Calculated properties

DFT (r2SCAN) predicts that orthorhombic La₆Mg₅Zn (Cmmm) has an imaginary dielectric function ε2 (interband only) at 3 eV of 9.1 and an imaginary dielectric function ε2 (interband only) at 5 eV of 5.1.

DFT (r2SCAN) gives orthorhombic La₂Ir₅Si₄ (Fmmm) an imaginary dielectric function ε2 (interband only) at 0.5 eV of 70, an imaginary dielectric function ε2 (interband only) at 0.75 eV of 23, an imaginary dielectric function ε2 (interband only) at 1 eV of 15, an imaginary dielectric function ε2 (interband only) at 1.25 eV of 13, an imaginary dielectric function ε2 (interband only) at 1.5 eV of 11 and an imaginary dielectric function ε2 (interband only) at 2 eV of 13.